{"formula": "zirconium diselenide (ZrSe2)", "sg": "Fd-3m", "xc": "HSE", "E_form [eV atom⁻¹]": -1.55}
{"formula": "Ca3PdGa3Ge2", "sg": "P31m", "case": "Al atom occupying a Ge lattice site, 1 of 6 replaced", "xc": "r2SCAN+SOC", "remark": "doubtful: it includes the strain energy of another functional's geometry", "substitution energy [eV]": 1.14}